Compound, System, Functional, Remark, Result
formation of [Au(C2H8N2)2]³⁺ from [Au(C2H8N2)(H2O)2]³⁺ and C2H8N2 in aqueous solution with release of 2 H2O, "ligand, in any protonation state: ethylenediamine", PBE0-D3(BJ)/SMD//B3LYP-D4 with no outer waters, the same calculation in ωB97M-V/SMD missed its lab check; the method's mean absolute error on like measurements is 10.0 log units, log10 K_assoc at T = 25 °C 39.8
the aqueous equilibrium [Pb(C2O4)(H2O)2] + C2O4²⁻ ⇌ [Pb(C2O4)2]²⁻ + 2 H2O, "ligand, in any protonation state: oxalate", LC-ωPBE-D3(BJ)/SMD//B3LYP-D4 with no outer waters, the same calculation in ωB97M-V/SMD missed its lab check; the method's mean absolute error on like measurements is 10.4 log units, log10 K_assoc at T = 25 °C 8.7
aqueous equilibrium [Cu(NH2OH)2]⁺ + NH2OH ⇌ [Cu(NH2OH)3]⁺, "ligand, in any protonation state: hydroxylamine", r2SCAN-D4/SMD//B3LYP-D4 with 12 explicit outer waters, the same calculation in ωB97M-V/SMD missed its lab check; the method's mean absolute error on like measurements is 2.9 log units; a species may have a lower form, log10 K_assoc at T = 25 °C 0.3
[Y(H2O)8]³⁺(aq) + C2H4O7P2⁴⁻(aq) ⇌ [Y(C2H4O7P2)(H2O)4]⁻(aq) + 4 H2O, "ligand, in any protonation state: 1-hydroxyethane-1,1-diphosphonate", PBE0-D3(BJ)/SMD//B3LYP-D4 with 12 explicit outer waters, the same calculation in ωB97M-V/SMD missed its lab check; the method's mean absolute error on like measurements is 3.3 log units, log10 K_assoc at T = 25 °C 19.9
aqueous complexation of [Ge(H2O)4]²⁺ by C6H5O7³⁻ yielding [Ge(C6H5O7)]⁻ plus 4 H2O, "ligand, in any protonation state: citrate", LC-ωPBE-D3(BJ)/SMD//B3LYP-D4 with no outer waters, the same calculation in ωB97M-V/SMD missed its lab check; the method's mean absolute error on like measurements is 10.4 log units, log10 K_assoc at T = 25 °C 46.6
solution-phase equilibrium C5H8NO2⁻ + [Cu(H2O)6]²⁺ ⇌ [Cu(C5H8NO2)(H2O)4]⁺ + 2 H2O (solvent: water), "ligand, in any protonation state: L-prolinate", LC-ωPBE-D3(BJ)/SMD//B3LYP-D4 with no outer waters, the same calculation in ωB97M-V/SMD missed its lab check; the method's mean absolute error on like measurements is 10.4 log units, log10 K_assoc at T = 25 °C 21.5
displacement of 2 H2O from [Cd(H2O)7]²⁺ by Br⁻ to yield [CdBr(H2O)5]⁺ in water, -, ωB97M-V/SMD//B3LYP-D4 with no outer waters, this method missed its lab check; the method's mean absolute error on like measurements is 9.3 log units, log10 K_assoc at T = 25 °C 10.4; standard reaction free energy ΔG° at 25 °C -59.4 kJ/mol
solution-phase equilibrium C2H4NO2⁻ + [Al(C2H4NO2)(H2O)4]²⁺ ⇌ [Al(C2H4NO2)2(H2O)2]⁺ + 2 H2O (solvent: water), "ligand, in any protonation state: glycinate", ωB97M-V/SMD//B3LYP-D4 with no outer waters, this method missed its lab check; the method's mean absolute error on like measurements is 9.3 log units, log10 K_assoc at T = 25 °C 17.4; standard reaction free energy ΔG° at 25 °C -99.1 kJ/mol
reaction [Rh(NH3)5(H2O)]³⁺ + NH3 ⇌ [Rh(NH3)6]³⁺ + H2O in aqueous solution, -, r2SCAN-D4/SMD//B3LYP-D4 with no outer waters, the same calculation in ωB97M-V/SMD missed its lab check; the method's mean absolute error on like measurements is 10.1 log units, log10 K_assoc at T = 25 °C 9.8
reaction of [Co(C2H3O2)(H2O)5]²⁺ with C2H3O2⁻ in water to give [Co(C2H3O2)2(H2O)4]⁺ and H2O, "ligand, in any protonation state: acetate", r2SCAN-D4/SMD//B3LYP-D4 with no outer waters, the same calculation in ωB97M-V/SMD missed its lab check; the method's mean absolute error on like measurements is 10.1 log units, log10 K_assoc at T = 25 °C 15.6
formation of [Mo(C2H4NO2)(H2O)4]²⁺ and 2 H2O from [Mo(H2O)6]³⁺ and C2H4NO2⁻ in aqueous solution, "ligand, in any protonation state: glycinate", ωB97M-V/SMD//B3LYP-D4 with no outer waters, this method missed its lab check; the method's mean absolute error on like measurements is 9.3 log units, log10 K_assoc at T = 25 °C 21.1; standard reaction free energy ΔG° at 25 °C -120.2 kJ/mol
complexation equilibrium Ag(C2H7NO)(H2O)⁺ + C2H7NO = Ag(C2H7NO)2⁺ + H2O in aqueous medium, "ligand, in any protonation state: ethanolamine", PBE0-D3(BJ)/SMD//B3LYP-D4 with 12 explicit outer waters, the same calculation in ωB97M-V/SMD missed its lab check; the method's mean absolute error on like measurements is 3.3 log units, log10 K_assoc at T = 25 °C 4.1
solution-phase equilibrium C5H7O2⁻ + [Hg(H2O)6]²⁺ ⇌ [Hg(C5H7O2)(H2O)3]⁺ + 3 H2O (solvent: water), "ligand, in any protonation state: acetylacetonate", DLPNO-CCSD(T)/CBS//B3LYP-D4 plus ωB97M-V/SMD solvation with no outer waters, the same calculation in ωB97M-V/SMD missed its lab check; the method's mean absolute error on like measurements is 9.5 log units, log10 K_assoc at T = 25 °C 26.8
binding of C3H2O4²⁻ to [Sn(C3H2O4)(H2O)2] in water to give [Sn(C3H2O4)2]²⁻ and 2 H2O, "ligand, in any protonation state: malonate", PBE0-D3(BJ)/SMD//B3LYP-D4 with 12 explicit outer waters, the same calculation in ωB97M-V/SMD missed its lab check; the method's mean absolute error on like measurements is 3.3 log units, log10 K_assoc at T = 25 °C 3.0